Relaxed structures from a DFT study of interstitial Cu at the Al core of the 30° Shockley partial in AlSb (F-43m)

They can include metastable forms and reference structures, such as a clean host or a free molecule. Learned potentials proposed many of the starting structures, and made any amorphous part.

The defect in the dipole's cell (Al288CuSb288, charge -1), relaxed in r2SCAN:
577
Lattice="23.3494 -21.4254 1.0394 22.1577 21.4254 -0.9375 0 0 17.4789" pbc="T T T"
Sb 13.608 10.237 -0.405
Al 16.148 11.121 -0.271
Al 31.297 11.161 -0.325
Sb 18.728 6.68 -0.218
Sb 26.311 6.676 -0.174
Al 21.254 7.564 -0.178
Al 28.823 7.569 -0.228
Sb 21.23 10.24 -0.195
Sb 28.793 10.238 -0.236
Al 23.755 11.13 -0.185
Sb 16.178 13.807 -0.247
Al 18.717 14.693 -0.166
Al 26.284 14.704 -0.176
Sb 23.874 3.109 -0.09
Al 26.383 4.005 -0.109
Sb 23.761 13.805 -0.149
Sb 18.78 17.372 -0.078
Sb 26.319 17.377 -0.094
Al 16.519 0.435 0.029
Al 24.015 0.437 0.039
Al 21.322 18.278 -0.044
Sb 14.047 -0.47 0.056
Al 14.109 -3.145 0.27
Al 29.266 -3.125 0.263
Sb 31.899 -7.578 0.424
Sb 34.442 -3.956 0.438
Al 11.684 -6.81 0.497
Al 34.431 -6.656 0.53
Sb 11.671 -4.183 0.501
Sb 9.141 -7.614 0.65
Al 6.676 -3.124 0.791
Al 36.986 -3.088 0.857
Sb 6.758 -0.441 1.003
Al 4.291 0.464 1.049
Sb 44.861 -0.466 1.165
Sb 36.978 -0.388 1.168
Al 42.379 0.455 1.218
Sb 4.611 3.132 1.321
Al 7.189 3.986 1.41
Sb 7.239 6.675 1.498
Al 37.565 4.108 1.602
Sb 37.617 6.76 1.648
Al 9.792 7.532 1.69
Sb 12.43 3.053 1.813
Sb 35.061 3.278 1.833
Al 32.583 7.63 1.811
Sb 32.569 10.286 1.833
Al 12.341 11.154 1.758
Al 14.954 3.983 1.941
Sb 14.908 6.668 1.86
Sb 30.092 6.686 1.949
Sb 17.427 10.242 1.927
Al 30.149 4.014 2.028
Sb 22.527 6.674 2.015
Al 17.44 7.56 1.953
Al 25.045 7.563 2.011
Sb 25.014 10.235 1.997
Al 19.96 11.128 1.987
Al 27.532 11.126 1.957
Sb 19.976 13.807 2.021
Sb 27.526 13.793 1.992
Al 22.507 14.699 2.045
Sb 20.079 3.114 2.06
Sb 27.65 3.11 2.081
Al 22.596 4.001 2.082
Sb 22.558 17.375 2.133
Al 25.087 18.285 2.114
Sb 10.369 -0.655 2.177
Sb 25.306 -0.458 2.227
Sb 32.696 -0.47 2.172
Al 12.755 0.406 2.22
Al 20.247 0.444 2.223
Al 27.811 0.439 2.202
Sb 17.751 -0.451 2.25
Sb 20.401 -18.294 2.386
Al 22.925 -17.387 2.354
Sb 22.992 -14.712 2.436
Al 22.991 -6.687 2.444
Sb 22.929 -4.014 2.371
Al 17.871 -3.123 2.384
Al 25.448 -3.129 2.383
Al 17.975 -13.792 2.496
Al 25.523 -13.824 2.451
Sb 17.978 -11.126 2.524
Sb 25.545 -11.147 2.48
Al 28.078 -10.268 2.532
Al 20.496 -10.242 2.477
Sb 20.472 -7.571 2.457
Sb 28.066 -7.589 2.501
Al 15.421 -6.695 2.529
Sb 15.372 -4.026 2.46
Sb 30.553 -4.023 2.49
Al 30.598 -6.702 2.585
Al 33.076 -3.097 2.55
Sb 33.163 -11.192 2.684
Al 12.939 -10.282 2.66
Sb 12.928 -7.631 2.686
Sb 35.71 -7.571 2.744
Al 10.402 -3.232 2.666
Al 34.965 0.758 2.682
Al 7.881 -6.736 2.854
Sb 7.891 -4.082 2.932
Al 38.252 -6.693 2.955
Sb 38.303 -4.001 3.03
Al 40.867 -3.138 3.143
Sb 3.057 -0.457 3.226
Al 8.18 0.419 3.171
Sb 41.055 -0.457 3.342
Al 0.573 0.457 3.284
Al 38.562 0.467 3.391
Sb 8.49 3.077 3.594
Sb 38.787 3.134 3.731
Al 11.072 3.899 3.93
Sb 11.072 6.609 3.905
Al 36.363 7.63 3.856
Al 33.855 4.2 4.032
Sb 33.825 6.833 4.006
Al 13.605 7.541 4.021
Sb 13.611 10.241 3.967
Al 31.31 11.151 4.042
Al 28.829 7.577 4.139
Sb 28.798 10.245 4.132
Al 16.145 11.139 4.095
Sb 16.165 13.83 4.116
Sb 16.264 3.105 4.164
Sb 31.421 3.11 4.198
Al 18.789 3.998 4.227
Sb 18.726 6.675 4.153
Sb 26.319 6.675 4.195
Al 21.253 7.561 4.194
Sb 21.231 10.238 4.174
Al 23.756 11.129 4.185
Sb 23.766 13.805 4.219
Al 18.708 14.705 4.203
Al 26.289 14.703 4.193
Sb 23.875 3.11 4.278
Al 26.382 4.002 4.26
Sb 18.761 17.385 4.292
Sb 26.332 17.378 4.274
Al 21.304 18.285 4.326
Sb 21.535 -0.451 4.411
Sb 29.009 -0.464 4.436
Al 16.456 0.435 4.415
Al 24.036 0.439 4.402
Al 31.499 0.415 4.384
Sb 24.163 -18.291 4.531
Al 21.655 -3.123 4.545
Sb 13.959 -0.473 4.467
Al 19.147 -17.388 4.58
Al 26.707 -17.393 4.551
Sb 26.781 -14.714 4.638
Al 21.734 -13.819 4.628
Sb 24.257 -7.581 4.639
Al 19.206 -6.684 4.643
Sb 19.147 -4.014 4.571
Sb 26.726 -4.027 4.591
Al 14.1 -3.141 4.644
Al 29.247 -3.128 4.64
Sb 19.211 -14.712 4.663
Al 29.326 -13.839 4.712
Sb 29.357 -11.152 4.729
Sb 21.75 -11.143 4.659
Al 24.276 -10.257 4.661
Al 16.719 -10.24 4.719
Sb 16.695 -7.575 4.704
Al 26.784 -6.702 4.672
Sb 14.212 -11.145 4.822
Al 31.899 -10.268 4.846
Sb 31.91 -7.569 4.791
Sb 34.47 -3.918 4.79
Al 11.655 -6.722 4.869
Al 34.441 -6.628 4.891
Sb 11.617 -4.061 4.875
Sb 9.141 -7.614 5.018
Al 6.7 -3.143 5.157
Al 37.05 -3.107 5.229
Sb 6.858 -0.464 5.326
Al 35.081 0.727 5.29
Al 4.37 0.454 5.397
Sb 44.78 -0.455 5.537
Sb 37.411 -0.469 5.627
Al 42.277 0.456 5.592
Sb 4.626 3.127 5.685
Al 7.198 3.989 5.768
Al 37.595 4.1 5.949
Sb 7.244 6.677 5.862
Sb 37.629 6.755 6.015
Al 9.796 7.532 6.059
Al 12.339 11.161 6.125
Sb 12.409 3.05 6.183
Sb 35.11 3.248 6.156
Sb 14.902 6.661 6.232
Al 32.575 7.646 6.218
Sb 32.567 10.298 6.223
Al 14.944 3.973 6.315
Sb 30.088 6.69 6.32
Al 17.435 7.558 6.319
Sb 17.425 10.241 6.288
Al 27.534 11.122 6.33
Sb 20.086 3.115 6.432
Al 30.143 4.017 6.361
Sb 22.531 6.674 6.385
Al 25.05 7.561 6.38
Sb 25.015 10.233 6.367
Al 19.958 11.128 6.353
Sb 19.977 13.807 6.383
Sb 27.525 13.79 6.366
Al 22.507 14.702 6.409
Sb 32.946 -0.399 6.522
Sb 27.644 3.111 6.453
Al 22.603 4 6.455
Sb 22.56 17.378 6.491
Al 25.089 18.289 6.475
Sb 17.772 -0.453 6.594
Sb 25.274 -0.462 6.618
Al 12.646 0.402 6.629
Al 20.267 0.445 6.582
Al 27.766 0.439 6.605
Al 22.906 -17.391 6.722
Sb 22.924 -4.016 6.745
Al 17.875 -3.124 6.748
Sb 20.373 -18.294 6.753
Sb 22.985 -14.714 6.805
Al 25.518 -13.821 6.821
Sb 25.546 -11.142 6.849
Al 20.497 -10.242 6.849
Sb 20.469 -7.572 6.831
Al 22.988 -6.688 6.817
Sb 15.377 -4.029 6.824
Al 25.442 -3.132 6.757
Al 17.981 -13.792 6.863
Sb 17.98 -11.125 6.895
Al 28.082 -10.261 6.902
Sb 28.078 -7.578 6.87
Al 15.426 -6.697 6.893
Al 30.612 -6.683 6.949
Sb 30.583 -3.997 6.851
Al 33.111 -3.055 6.901
Al 12.939 -10.28 7.016
Sb 12.93 -7.63 7.018
Sb 33.164 -11.191 7.054
Sb 35.706 -7.562 7.111
Al 10.392 -3.238 7.124
Al 7.88 -6.743 7.227
Al 38.251 -6.701 7.342
Sb 7.881 -4.089 7.32
Sb 38.299 -4.014 7.436
Al 40.861 -3.135 7.53
Sb 10.416 -0.646 7.547
Sb 3.074 -0.452 7.554
Al 8.046 0.444 7.573
Al 0.585 0.458 7.613
Sb 41.046 -0.457 7.791
Al 38.558 0.491 7.879
Sb 8.466 3.089 7.968
Sb 38.786 3.157 8.116
Al 36.366 7.624 8.22
Al 11.063 3.892 8.308
Sb 11.066 6.604 8.277
Sb 13.609 10.239 8.333
Al 33.856 4.077 8.366
Sb 33.854 6.741 8.363
Al 13.6 7.54 8.389
Al 31.299 11.158 8.42
Sb 16.271 3.104 8.532
Sb 18.727 6.682 8.519
Al 28.828 7.564 8.516
Sb 21.229 10.242 8.542
Sb 28.795 10.234 8.506
Al 16.149 11.123 8.464
Sb 16.179 13.807 8.484
Sb 31.39 3.138 8.557
Al 18.79 4.005 8.593
Al 26.391 4.002 8.637
Sb 26.315 6.673 8.57
Al 21.254 7.566 8.561
Al 23.754 11.132 8.553
Sb 23.759 13.808 8.588
Al 18.717 14.695 8.571
Al 26.282 14.705 8.562
Sb 26.316 17.379 8.643
Al 31.596 0.478 8.664
Sb 23.88 3.108 8.655
Sb 18.781 17.374 8.657
Al 21.322 18.281 8.694
Sb 14.045 -0.47 8.796
Sb 21.521 -0.45 8.796
Sb 29.099 -0.454 8.77
Al 16.518 0.435 8.769
Al 24.027 0.437 8.796
Sb 24.163 -18.291 8.891
Al 26.71 -17.394 8.911
Sb 19.14 -4.012 8.944
Al 21.65 -3.122 8.918
Al 19.147 -17.382 8.959
Sb 19.214 -14.706 9.035
Sb 26.782 -14.715 9.002
Al 21.736 -13.816 8.999
Sb 21.755 -11.14 9.029
Al 24.28 -10.252 9.031
Sb 24.265 -7.576 9.007
Al 19.2 -6.683 9.014
Al 26.793 -6.694 9.039
Sb 26.74 -4.017 8.958
Al 14.109 -3.145 9.009
Al 29.266 -3.124 9
Al 29.329 -13.844 9.079
Sb 29.358 -11.155 9.098
Al 16.713 -10.245 9.09
Sb 16.687 -7.577 9.077
Sb 14.2 -11.142 9.191
Al 31.897 -10.267 9.214
Sb 31.907 -7.569 9.16
Al 11.684 -6.809 9.238
Sb 11.671 -4.182 9.241
Sb 34.457 -3.919 9.16
Al 34.439 -6.628 9.262
Sb 9.142 -7.616 9.392
Al 6.673 -3.123 9.529
Al 37.02 -3.085 9.62
Sb 6.753 -0.44 9.738
Al 4.284 0.464 9.783
Sb 44.864 -0.464 9.9
Al 42.382 0.456 9.948
Sb 37.205 -0.413 10.028
Sb 4.608 3.132 10.058
Al 7.187 3.986 10.148
Sb 7.239 6.675 10.237
Al 37.585 4.099 10.337
Sb 37.625 6.754 10.387
Al 9.791 7.532 10.428
Al 12.34 11.157 10.494
Sb 12.429 3.053 10.552
Sb 35.078 3.281 10.568
Sb 14.907 6.669 10.598
Al 32.59 7.626 10.559
Sb 32.573 10.283 10.579
Al 14.953 3.984 10.68
Sb 30.1 6.681 10.695
Al 17.44 7.56 10.69
Sb 17.427 10.242 10.664
Sb 25.013 10.236 10.735
Al 19.959 11.128 10.725
Al 27.531 11.127 10.696
Sb 27.525 13.795 10.73
Sb 20.079 3.116 10.8
Sb 27.665 3.108 10.829
Al 22.596 4.002 10.821
Al 30.167 4.007 10.769
Sb 22.526 6.676 10.754
Al 25.045 7.564 10.75
Sb 19.976 13.807 10.759
Al 22.506 14.701 10.783
Sb 10.362 -0.653 10.895
Sb 32.745 -0.462 10.914
Sb 22.557 17.377 10.872
Al 25.086 18.286 10.853
Sb 17.749 -0.451 10.991
Sb 25.34 -0.454 10.982
Al 12.749 0.405 10.958
Al 20.245 0.445 10.964
Al 27.857 0.438 10.967
Sb 20.396 -18.292 11.118
Al 22.921 -17.387 11.09
Sb 22.936 -4.01 11.112
Al 17.87 -3.122 11.124
Al 25.456 -3.126 11.125
Sb 22.992 -14.712 11.174
Al 17.98 -13.793 11.235
Al 25.523 -13.823 11.19
Sb 25.547 -11.145 11.219
Al 20.499 -10.241 11.216
Sb 20.475 -7.57 11.197
Sb 28.071 -7.585 11.24
Al 22.994 -6.683 11.185
Sb 15.371 -4.025 11.2
Sb 30.562 -4.018 11.226
Al 35.075 0.714 11.232
Sb 17.981 -11.126 11.264
Al 28.081 -10.265 11.271
Al 15.421 -6.694 11.268
Al 30.603 -6.698 11.32
Al 33.088 -3.097 11.281
Sb 33.163 -11.191 11.423
Al 12.941 -10.282 11.401
Sb 12.928 -7.63 11.426
Al 10.399 -3.226 11.402
Sb 35.711 -7.566 11.477
Al 7.88 -6.734 11.593
Al 38.262 -6.719 11.7
Sb 7.889 -4.08 11.671
Sb 38.325 -4.036 11.775
Al 40.885 -3.146 11.891
Al 8.179 0.418 11.906
Sb 3.058 -0.456 11.965
Al 0.574 0.458 12.024
Sb 41.138 -0.472 12.116
Al 38.668 0.457 12.138
Sb 8.488 3.076 12.332
Sb 38.808 3.131 12.474
Sb 11.07 6.608 12.644
Al 36.374 7.63 12.594
Al 11.071 3.899 12.669
Sb 13.61 10.239 12.704
Al 33.886 4.181 12.784
Sb 33.842 6.819 12.752
Al 13.604 7.54 12.759
Al 16.148 11.127 12.838
Al 31.309 11.153 12.782
Sb 16.262 3.105 12.903
Sb 18.724 6.676 12.891
Sb 26.318 6.677 12.933
Al 21.251 7.563 12.932
Al 28.829 7.578 12.877
Sb 21.229 10.239 12.913
Sb 28.798 10.246 12.871
Al 23.754 11.131 12.924
Sb 16.171 13.814 12.863
Al 18.712 14.696 12.947
Al 26.288 14.704 12.932
Sb 23.876 3.111 13.016
Sb 31.448 3.117 12.954
Al 18.786 3.999 12.965
Al 26.383 4.004 12.998
Sb 23.765 13.806 12.958
Sb 18.768 17.376 13.041
Sb 26.332 17.379 13.013
Sb 21.537 -0.45 13.149
Al 24.04 0.44 13.139
Al 21.31 18.281 13.071
Sb 13.952 -0.472 13.205
Sb 29.109 -0.45 13.204
Al 16.449 0.436 13.152
Al 31.628 0.436 13.171
Sb 24.16 -18.29 13.268
Al 19.161 -17.385 13.323
Al 26.706 -17.393 13.289
Sb 19.148 -4.013 13.31
Sb 26.742 -4.016 13.332
Al 21.656 -3.121 13.284
Sb 19.219 -14.709 13.403
Sb 26.781 -14.713 13.376
Al 21.741 -13.815 13.367
Sb 21.755 -11.139 13.398
Al 24.281 -10.252 13.4
Sb 16.696 -7.574 13.444
Sb 24.265 -7.575 13.378
Al 19.207 -6.683 13.382
Al 26.793 -6.693 13.411
Al 14.098 -3.14 13.383
Al 29.268 -3.122 13.382
Al 29.326 -13.839 13.451
Sb 29.357 -11.151 13.468
Al 16.722 -10.24 13.458
Sb 31.91 -7.57 13.53
Sb 34.465 -3.926 13.53
Sb 14.215 -11.145 13.562
Al 31.899 -10.269 13.585
Al 11.653 -6.718 13.608
Al 34.443 -6.638 13.63
Sb 11.614 -4.057 13.614
Sb 9.14 -7.612 13.758
Al 35.172 0.752 13.845
Al 6.699 -3.142 13.896
Al 37.052 -3.169 13.964
Sb 6.861 -0.463 14.065
Al 4.372 0.454 14.137
Sb 44.809 -0.46 14.294
Sb 37.517 -0.535 14.358
Al 42.316 0.455 14.36
Sb 4.625 3.128 14.424
Al 7.197 3.988 14.506
Sb 7.243 6.676 14.601
Al 37.631 4.106 14.692
Sb 37.636 6.758 14.756
Al 9.795 7.529 14.798
Sb 12.408 3.049 14.922
Sb 35.155 3.22 14.925
Al 12.339 11.154 14.864
Sb 14.901 6.66 14.971
Al 32.578 7.643 14.954
Sb 17.425 10.237 15.033
Sb 32.568 10.296 14.959
Al 14.942 3.973 15.054
Al 30.14 4.023 15.102
Sb 22.528 6.675 15.123
Sb 30.087 6.694 15.057
Al 17.435 7.555 15.061
Al 25.047 7.563 15.117
Sb 25.014 10.235 15.105
Al 19.959 11.124 15.095
Al 27.532 11.124 15.067
Sb 19.979 13.803 15.127
Sb 27.524 13.791 15.104
Sb 20.082 3.116 15.169
Sb 27.644 3.111 15.189
Al 22.599 4.001 15.19
Al 22.509 14.699 15.151
Sb 22.564 17.374 15.235
Al 25.093 18.288 15.217
Sb 17.767 -0.453 15.329
Sb 25.284 -0.461 15.349
Al 20.261 0.445 15.315
Al 27.779 0.44 15.333
Sb 33.122 -0.391 15.388
Al 12.642 0.401 15.371
Sb 20.385 -18.293 15.497
Al 22.915 -17.389 15.465
Sb 22.989 -14.711 15.546
Sb 22.928 -4.014 15.483
Al 17.873 -3.124 15.486
Al 25.446 -3.13 15.494
Al 17.989 -13.789 15.603
Al 25.521 -13.819 15.561
Sb 17.982 -11.123 15.635
Sb 25.55 -11.139 15.588
Al 28.085 -10.257 15.642
Al 20.5 -10.24 15.588
Sb 20.472 -7.57 15.57
Sb 28.084 -7.573 15.61
Al 15.425 -6.696 15.632
Al 22.99 -6.686 15.555
Sb 15.375 -4.029 15.562
Sb 30.596 -3.988 15.595
Al 30.62 -6.678 15.69
Al 33.137 -3.076 15.667
Sb 33.163 -11.194 15.794
Al 12.939 -10.279 15.753
Sb 12.929 -7.628 15.756
Sb 35.704 -7.571 15.852
Al 10.392 -3.234 15.865
Al 7.879 -6.74 15.966
Al 38.252 -6.719 16.086
Sb 7.881 -4.086 16.059
Sb 38.298 -4.033 16.182
Cu 35.787 0.258 16.22
Al 40.859 -3.144 16.273
Sb 10.419 -0.645 16.313
Sb 3.087 -0.454 16.3
Al 8.047 0.443 16.314
Al 0.602 0.457 16.367
Sb 41.048 -0.464 16.544
Al 38.565 0.509 16.624
Sb 8.466 3.089 16.707
Sb 38.799 3.169 16.872
Al 11.062 3.892 17.047
Sb 11.066 6.603 17.017
Al 36.363 7.625 16.958
Al 33.85 4.068 17.116
Sb 33.853 6.734 17.097
Al 13.6 7.538 17.13
Sb 16.27 3.104 17.271
Sb 31.38 3.141 17.294
Al 18.79 4.004 17.333
Al 31.583 0.485 17.424
Sb 21.512 -0.452 17.526
Sb 29.09 -0.457 17.501
Sb 24.168 -18.291 17.634
Al 19.164 -17.378 17.705
Al 26.713 -17.395 17.653
Sb 26.782 -14.716 17.742
Al 21.74 -13.814 17.74
Sb 24.265 -7.576 17.746
Sb 19.138 -4.013 17.681
Sb 26.74 -4.017 17.696
Al 21.648 -3.123 17.654
Sb 19.217 -14.704 17.778
Al 29.329 -13.847 17.819
Sb 29.355 -11.159 17.838
Sb 21.756 -11.139 17.769
Al 24.281 -10.252 17.77
Al 16.712 -10.245 17.828
Sb 16.686 -7.578 17.815
Al 19.199 -6.684 17.752
Al 26.793 -6.694 17.778
Sb 14.198 -11.141 17.928
Al 31.894 -10.275 17.954
